TASK run on rhombohedral ScNi2AsO6 in R3, titanium incorporated on the scandium sublattice, substituted fraction x = 1/4 finished: net spin magnetic moment per cell = 1 Bohr magnetons, largest local spin magnetic moment μ_spin = 1.629 Bohr magnetons
DFT (LDA) run on K2ScTlI6 in R3, neutral I vacancy (site 2 of 2), 30-atom cell finished: net spin magnetic moment per cell = 1 Bohr magnetons, largest local spin magnetic moment μ_spin = 0.315 Bohr magnetons
DFT (r2SCAN) run on hexagonal Hf3RhCoCuAl3 in P-6, neutral cobalt-on-aluminum antisite, 27 atoms/cell (remark: doubtful: the cells may be in different spin or electronic states, so their differences needn't come from the stated change) finished: net spin magnetic moment per cell = 2.8 Bohr magnetons
DFT (r2SCAN) run on rhombohedral double perovskite Ba2BiTaO6, rhenium incorporated on the tantalum sublattice, substituted fraction x = 1/4 finished: net spin magnetic moment per cell = 2 Bohr magnetons
TASK run on AlB2N3, oxygen incorporated on the nitrogen sublattice in a sheet, 8.33% O-doped finished: net spin magnetic moment per cell = 1 Bohr magnetons, largest local spin magnetic moment μ_spin = 0.049 Bohr magnetons
DD-RSH-CAM run on trigonal In5AlAs6 in P31m, neutral indium vacancy defect (site 1 of 2), 36 atoms/cell finished: net spin magnetic moment per cell = 1 Bohr magnetons, largest local spin magnetic moment μ_spin = 0.180 Bohr magnetons
DFT (r2SCAN) run on tetragonal MgBi2O6 in P42/mnm, cobalt incorporated on the bismuth sublattice, substituted fraction x = 1/8 finished: net spin magnetic moment per cell = 2 Bohr magnetons, largest local spin magnetic moment μ_spin = 1.230 Bohr magnetons
DFT-PBEsol run on trigonal RbGaPH in P3m1, neutral hydrogen vacancy defect, 36 atoms/cell finished: net spin magnetic moment per cell = 0.926 Bohr magnetons, largest local spin magnetic moment μ_spin = 0.134 Bohr magnetons
r2SCAN+rVV10 run on orthorhombic Rb2CoNi2S4 in Fmmm, neutral hydrogen at an interstitial site, 36 atoms/cell finished: net spin magnetic moment per cell = 3 Bohr magnetons, largest local spin magnetic moment μ_spin = 1.072 Bohr magnetons
DFT-PBEsol run on monoclinic InAl5As5Sb in Cm, neutral arsenic vacancy defect (site 2 of 5), 36 atoms/cell (remark: doubtful) finished: net spin magnetic moment per cell = 0.244 Bohr magnetons, largest local spin magnetic moment μ_spin = 0.022 Bohr magnetons
DFT-PBEsol run on M-type GdTaO4 in C2/c, fluorine incorporated on the oxygen sublattice (4-fold site), 12.5% F-doped finished: net spin magnetic moment per cell = 13 Bohr magnetons, largest local spin magnetic moment μ_spin = 6.752 Bohr magnetons
BEEF-vdW run on orthorhombic Zn6S5Se in C222, silver incorporated on the zinc sublattice (next to 4 S), substituted fraction x = 1/12 (remark: doubtful) finished: net spin magnetic moment per cell = 0.191 Bohr magnetons, largest local spin magnetic moment μ_spin = 0.035 Bohr magnetons
DFT (r2SCAN) run on Zn2NBr in Pna21, C substituting for N, 1 in 8 finished: net spin magnetic moment per cell = 1 Bohr magnetons, largest local spin magnetic moment μ_spin = 0.461 Bohr magnetons
DFT (r2SCAN) run on double perovskite Ba2MgTeO6, tantalum incorporated on the tellurium sublattice, substituted fraction x = 1/4 (remark: doubtful) finished: net spin magnetic moment per cell = 0.329 Bohr magnetons, largest local spin magnetic moment μ_spin = 0.029 Bohr magnetons
DFT-PBEsol run on Ti6RuCo3Cu2 in P4mm, Fe substituting for Ru, 1 in 4 (remark: doubtful: two programs disagree under PBEsol) finished: net spin magnetic moment per cell = 1.025 Bohr magnetons
mBEEF run on tetragonal K5PtAuO2 in P4/mmm, neutral potassium vacancy defect (14-fold site), 36 atoms/cell finished: net spin magnetic moment per cell = 1 Bohr magnetons, largest local spin magnetic moment μ_spin = 0.259 Bohr magnetons